| Formula | Case | Functional | Remark | Initial-state In 1s core-level shift (CLS) from the mean In binding energy in the defect-free film [eV] | Initial-state ΔBE(In 1s) vs. the same atom without the defect [eV] |
|---|---|---|---|---|---|
| reduced-density amorphous InGaZnO4 (ρ = 5.53 g cm⁻³) | In atom (bonded to 6 O; 3.98 Å from the defect) at an O vacancy with one H 2.5 Å away (charge -1; as H on metal; the missing O was bonded to 4 In; the metals nearest to the vacant site are In at 1.9 Å, In at 2.0 Å, In at 2.5 Å, In at 2.7 Å and Ga at 3.6 Å) | r²SCAN | not checked against measurements; a learned potential made the glass; metals trap two of the electrons, and in HSE06 such forms are almost never as stable as charge +1; includes a lasting rearrangement of the glass; without the cell's charged background, about 0.2 eV higher per unit of positive charge; with the core hole its sign may differ | 0.13 | -0.06 |
| amorphous In-Ga-O with In:Ga = 3:1 | In atom (bonded to 5 O; 3.48 Å from the defect) at interstitial H (charge -1; as a hydroxyl; nearest metals In at 2.4 Å, In at 2.6 Å, In at 2.8 Å, In at 2.8 Å and In at 3.5 Å) | r²SCAN | not checked against measurements; a learned potential made the glass; it may ionize in a larger cell; metals trap two of the electrons, and in HSE06 such forms are almost never as stable as charge +1; includes a lasting rearrangement of the glass; without the cell's charged background, about 0.2 eV higher per unit of positive charge; with the core hole its sign may differ | 0.17 | -0.22 |
| amorphous In-Zn-O with In:Zn = 1:2 | In atom (bonded to 6 O; 3.40 Å from the defect) at an O vacancy with two H 4.1 and 4.2 Å away (charge 0; as two H on metals; the missing O was bonded to 4 In; the metals nearest to the vacant site are In at 2.3 Å, In at 2.6 Å, In at 2.6 Å, In at 2.8 Å and Zn at 3.0 Å) | r²SCAN | not checked against measurements; a learned potential made the glass; with the core hole its sign may differ | -0.17 | -0.16 |
| amorphous In-Zn oxide (In:Zn = 5:1) | In atom (neighbours O at 2.02, 2.14, 2.23 and 2.36 Å; H at 1.75 Å; nearest metal In at 3.16 Å; 1.75 Å from the defect) at an O vacancy with one H 2.1 Å away (charge -1; as H on metal; the missing O was bonded to 3 In; the metals nearest to the vacant site are In at 1.7 Å, In at 1.8 Å, In at 2.2 Å, In at 3.6 Å and In at 3.9 Å) | r²SCAN | not checked against measurements; a learned potential made the glass; the structure isn't a minimum in HSE06; metals trap two of the electrons, and in HSE06 such forms are almost never as stable as charge +1; without the cell's charged background, about 0.2 eV higher per unit of positive charge; with the core hole its sign may differ | 0.33 | 0.70 |
| amorphous In-Ga-Zn oxide (In:Ga:Zn = 1:4:1) | In atom (bonded to 5 O; 3.48 Å from the defect) at interstitial H (charge -1; as a hydroxyl; nearest metals Zn at 2.3 Å, Ga at 2.3 Å, In at 2.5 Å, Ga at 2.8 Å and Ga at 3.0 Å) | r²SCAN | not checked against measurements; a learned potential made the glass; metals trap two of the electrons, and in HSE06 such forms are almost never as stable as charge +1; without the cell's charged background, about 0.2 eV higher per unit of positive charge; with the core hole its sign may differ | -0.13 | -0.13 |
| amorphous 4:1:1 indium-gallium-zinc oxide | In atom (bonded to 6 O; 2.56 Å from the defect) at interstitial H (charge -1; as a hydroxyl; nearest metals In at 2.6 Å, In at 2.7 Å, In at 2.8 Å, Zn at 3.2 Å and In at 3.2 Å) | r²SCAN | not checked against measurements; a learned potential made the glass; it may ionize in a larger cell; metals trap two of the electrons, and in HSE06 such forms are almost never as stable as charge +1; without the cell's charged background, about 0.2 eV higher per unit of positive charge; with the core hole its sign may differ | -0.17 | -0.24 |
| amorphous In-Ga-O with In:Ga = 2:1 | In atom (bonded to 6 O; 3.84 Å from the defect) at an O vacancy holding one H (charge -1; as H on metal; the missing O was bonded to 3 In and 1 Ga; nearest metals In at 1.9 Å, Ga at 2.1 Å, In at 2.1 Å, In at 2.6 Å and In at 3.3 Å) | r²SCAN | not checked against measurements; a learned potential made the glass; the structure isn't a minimum in HSE06; it may ionize in a larger cell; metals trap two of the electrons, and in HSE06 such forms are almost never as stable as charge +1; without the cell's charged background, about 0.2 eV higher per unit of positive charge; with the core hole its sign may differ | 0.02 | -0.14 |
| amorphous In-Ga-Zn oxide (In:Ga:Zn = 3:1:2) | In atom (bonded to 5 O; 3.92 Å from the defect) at an O vacancy holding two H (charge +2; as one H on metal and a hydroxyl; the missing O was bonded to 4 In; nearest metals In at 2.1 Å, In at 2.3 Å, In at 2.3 Å, In at 2.6 Å and Ga at 3.5 Å) | r²SCAN | not checked against measurements; a learned potential made the glass; without the cell's charged background, about 0.2 eV higher per unit of positive charge; with the core hole its sign may differ | 0.21 | 0.22 |
| amorphous 3:2:1 indium-gallium-zinc oxide | In atom (bonded to 6 O; 3.29 Å from the defect) at an O vacancy with one H 3.5 Å away (charge -1; as H on metal; the missing O was bonded to 1 Ga and 3 Zn; the metals nearest to the vacant site are Zn at 1.5 Å, Ga at 1.7 Å, Zn at 2.0 Å, In at 3.3 Å and Ga at 3.5 Å) | r²SCAN | not checked against measurements; a learned potential made the glass; metals trap two of the electrons, and in HSE06 such forms are almost never as stable as charge +1; without the cell's charged background, about 0.2 eV higher per unit of positive charge; with the core hole its sign may differ | 0.49 | 0.17 |
| amorphous 3:1:1 indium-gallium-zinc oxide | In atom (bonded to 6 O; 3.98 Å from the defect) at an O vacancy (charge 0; the missing O was bonded to 1 In and 2 Ga; nearest metals In at 1.4 Å, Ga at 1.8 Å, Ga at 2.3 Å, In at 3.5 Å and In at 3.5 Å) | r²SCAN | not checked against measurements; a learned potential made the glass; it may ionize in a larger cell; with the core hole its sign may differ | -0.09 | 0.12 |
| amorphous In-Ga-Zn oxide (In:Ga:Zn = 5:1:6) | In atom (with a share of the trapped electrons; neighbours O at 2.25, 2.26, 2.34, 2.34 and 2.43 Å; nearest metal Zn at 2.97 Å; 2.41 Å from the defect) at interstitial H (charge -1; as a hydroxyl; nearest metals Zn at 2.4 Å, In at 2.4 Å, Zn at 2.4 Å, In at 2.5 Å and Zn at 2.9 Å) | r²SCAN | not checked against measurements; a learned potential made the glass; the structure isn't a minimum in HSE06; it may ionize in a larger cell; metals trap two of the electrons, and in HSE06 such forms are almost never as stable as charge +1; without the cell's charged background, about 0.2 eV higher per unit of positive charge; with the core hole its sign may differ | 0.43 | 0.12 |
| amorphous In-Zn-O with In:Zn = 1:3 | In atom (bonded to 6 O; 3.52 Å from the defect) at interstitial H (charge -1; as H on metal; nearest metals Zn at 1.6 Å, In at 1.9 Å, Zn at 2.7 Å, Zn at 3.0 Å and Zn at 3.1 Å) | r²SCAN | not checked against measurements; a learned potential made the glass; usually not the lowest form at this charge; without the cell's charged background, about 0.2 eV higher per unit of positive charge; with the core hole its sign may differ | 0.03 | 0.04 |